DFT results

## (0 0 1) trirutile WV$_{2}$O$_{6}$ surface, film thickness 12.9 Å
HSE06 results
remark: doubtful
conduction band minimum below the vacuum level: 3.3 eV